{"compound": "monoclinic Mo2 Se6 V1", "space_group": "No. 8", "method": "r2SCAN", "density of states within about 0.4 eV of the Fermi energy [states/eV per atom]": 0.240, "spin polarization near the Fermi level [%]": -23.93, "maximum local spin moment [μ_B]": 0.824}
{"compound": "tetragonal Al1 Ba2 In5 Mn2", "space_group": "No. 139", "method": "r2SCAN", "remark": "not the ground state", "E_form [eV atom⁻¹]": -0.2}
{"compound": "W4S4TeSe3", "space_group": "Cm", "method": "rev-vdW-DF2", "remark": "doubtful", "harmonic mean of the directional hole effective masses [m_e]": 0.741}
{"compound": "tetragonal Cl5 Cs2 O1 W1", "space_group": "No. 107", "method": "PET-MAD-S 1.6 (machine-learned potential)", "bulk modulus B [GPa]": 11}